formula	space group	method	volume per atom [Å3/atom]
tetragonal titanium iridium copper germanide Ti2IrCuGe2	I-42d, no. 122	HSE	16.4